Calculated properties

Compound  Space group  System  Theory  Result
Ti₂VCN₂  I4/mmm, No. 139  vanadium-site Ni, on 1 of 5 sublattice sites  DFT (r2SCAN)  cell length a 2.949 Å; lattice constant c 12.94 Å; ⟨dNN⟩ (dopant site, 6-fold coordination) 2.140 Å; change in cell volume per atom 0.411 %
Li₂Mg₃CdSc₂Te₈  C2, No. 5  -  DFT-PBEsol  ΔH_mix relative to LiCd₂ScTe₄ (I4̄2m) and LiMg₂ScTe₄ (I4̄2m) 0.265 meV per atom